DFT results

A Cl atom (bonded to In; one of 3 alike) of intact adsorbed InCl3 on α-cristobalite SiO₂(101) surface with 2.4 OSi(CH3)3 and 2.4 OH groups per nm² (adsorbed at a surface density of 0.61 × 10¹⁴ per cm²) was studied in HSE06 ΔSCF on r2SCAN+rVV10 geometries (remark: not checked against measurements; one of several forms of this termination), where its chemical shift ΔEb of the chlorine 2p3/2 binding energy relative to chlorine bonded to indium in InCl₃ vapour equals -1.93 eV.
Within r2SCAN ΔSCF on r2SCAN+rVV10 geometries, a Cl atom (bonded to Si; one of 3 alike) of intact adsorbed SiCl4 on amorphous HfO₂ surface at a coverage of 6.7 F atoms per nm² (adsorbed at a surface density of 0.84 × 10¹⁴ per cm²) (remark: not checked against measurements; one small patch, and a learned potential made the glass; the surface is metastable, as it has a lower form; at best metastable, as a reacted form is lower) is found to have a chemical shift ΔEb of the chlorine 2p3/2 binding energy relative to chlorine bonded to silicon in SiCl₄ vapour of -0.07 eV, a Cl 2p3/2 binding-energy shift excluding final-state relaxation, relative to Cl bound to Si in gaseous SiCl₄ of 0.80 eV and a final-state contribution to the Cl 2p3/2 core-level shift relative to Cl bonded to Si in gas-phase SiCl₄ of -0.87 eV.
A Cl atom (in Cl4Si2; bonded to Si, and to Si of the surface; Cl-Si 2.22 Å, Cl-surface Si 2.33 Å) of reacted Si2Cl6 (split into Cl4Si2 (on N and Si) and 2 × Cl (on Si)) on clean β-Si₃N₄(0001) surface (adsorbed at a surface density of 0.67 × 10¹⁴ per cm²) was studied in HSE06 ΔSCF on r2SCAN+rVV10 geometries (remark: not checked against measurements; the surface is metastable, as it has a lower form; other products may be lower), where its chemical shift ΔEb of the chlorine 2p3/2 binding energy relative to chlorine bonded to silicon in Si₂Cl₆ vapour equals -0.42 eV.
Within r2SCAN ΔSCF on r2SCAN+rVV10 geometries, a Cl atom (in Cl3Ti; bonded to Ti; accepting an H bond from O; one of 3 alike) of the adsorbed product of the step O-H* + TiCl4 → O-TiCl3* + HCl on (110)-oriented GaAs whose outermost Ga atoms each carry one OH and whose outermost As atoms each carry one H (adsorbed at a surface density of 0.74 × 10¹⁴ per cm²) (remark: not checked against measurements; the surface is metastable, as it has a lower form; the product may have lower forms) is found to have a chemical shift ΔEb of the chlorine 2p3/2 binding energy relative to chlorine bonded to titanium in TiCl₄ vapour of -1.81 eV, a Cl 2p3/2 binding-energy shift excluding final-state relaxation, relative to Cl bound to Ti in gaseous TiCl₄ of -0.67 eV and a final-state contribution to the Cl 2p3/2 core-level shift relative to Cl bonded to Ti in gas-phase TiCl₄ of -1.14 eV.